First-principles data

| Crystal | Space group | Functional | Energy above hull [meV/atom] | Cohesive energy [eV/atom] | Density [g/cm³] | Formation energy with spin-orbit coupling [eV/atom] |
|---|---|---|---|---|---|---|
| RbLiTlBi | R3m | r2SCAN+rVV10 | 27 | 2.25 | 6.08 | -0.412 |